Calculated properties

PBE+D3 predicts that a mercury atom occupying a lithium lattice site in lithium thiogallate (LiGaS2) (R3m) (1/7 substitution) (remark: doubtful: it includes the strain energy of another functional's geometry) has an energy of substitution of 2.67 eV.

PBE+D3(BJ) predicts that a two-dimensional (2D) nanosheet of BiSbSeTe2 (R3m) (2L) (remark: doubtful: differences from other cells or methods may come from unequal k-meshes, smearings or other settings) has an orientationally averaged effective hole mass (harmonic average) of 0.245 m_0.

DFT (PBE) predicts that an antimony atom occupying a tellurium lattice site in Li5GaN2Te (P4/mmm) (1/4 substitution) (remark: doubtful: it includes the strain energy of another functional's geometry) has an energy of substitution of 1.67 eV.

DFT (PBEsol) gives SiSn(010) surface (Cm) (H-capped slab of thickness 6.3 Å) a slab thickness between the outermost non-H nuclei of 4.344 Å and a shortest distance between non-H atoms of 2.341 Å.

DFT (PBEsol) gives bcc molybdenum(110) surface (d_slab = 13.4 Å) a computed bandgap of 0.00 eV. Experimentally, bulk Mo (Im-3m) has a band gap of 0 eV (a metal, no gap).

DFT (PBEsol) gives the (11-20) face of silver bismuth sulfide (AgBiS2) (R-3m) (d_slab = 4.0 Å) an ionization energy of 4.74 eV.

DFT (PBEsol) predicts that the (11-20) surface of AlInCO (P3m1) (8.7 Å film) has a mean nearest-neighbor separation of 1.914 Å, a vertical distance between the film's topmost and bottommost nuclei of 7.710 Å and a shortest interatomic distance d_min of 1.773 Å.

rVV10 gives a neutral manganese-on-bismuth antisite (site 2 of 2) in MnBi2Se2Te2 (P1) (28 atoms per supercell) (remark: doubtful: the moment doesn't fit the electron count, so bands are partly filled on this k-mesh) a net μ_spin per cell of 5.887 μ_B and a maximum spin magnetic moment on a single atom of 4.215 μ_B.

DFT-LDA gives In4CN3 (Pm-3m) a D(E) averaged from about 0.4 eV below to about 0.4 eV above E_F of 0.314 states/eV per atom.

DFT (PBE) predicts that Ga2PSb(11-20) surface (R3m) (d_slab = 6.1 Å) has a work function Φ of 4.87 eV.

DFT (PBE) gives TaWSi4(010) surface (Cmmm) (d_slab = 15.9 Å) (remark: doubtful: it includes the strain energy of another functional's geometry) a surface energy σ of 2.27 J/m^2.

DFT (PBE) gives La4MgZn3 (Im-3m) a ρ_calc of 5.822 g/cm3, a mean nearest-neighbor separation of 3.300 Å, an a of 7.621 Å, an average distance between Zn and its 8 nearest neighbours of 3.300 Å and an average distance between Mg and its 8 nearest neighbours of 3.300 Å.

DFT (PBEsol) gives a neutral magnesium-on-titanium antisite (site 1 of 2) in MgNiTi2O6 (R3) (40 atoms per supercell) a mean outward relaxation of the nearest neighbours around the defect of 0.105 Å and a displacement d_max of the most displaced host atom of 0.168 Å.

HSE06+D3(BJ) gives zinc-blende indium antimonide(110) surface (d_slab = 4.7 Å) an ionization energy of 5.21 eV. As measured, it has an ionisation energy of 4.77 eV (single crystal, (110) face, photoelectric threshold).

DFT (PBE) predicts that the (110) face of monteponite (cadmium oxide) (d_slab = 5.1 Å) has a surface energy σ of 1.22 J/m^2. In experiments on CdO (Fm-3m), the mean surface energy is 0.5 J/m² (rough surface enthalpy from heat of dissolution of powder, heat of solution calorimetry).

MACE-MPA-0+D3(BJ) (machine-learned potential) predicts that a cadmium atom occupying a bismuth lattice site (site 1 of 2) in ScBi2GaO6 (R3) (1/8 substitution) has an energy of substitution of 0.97 eV.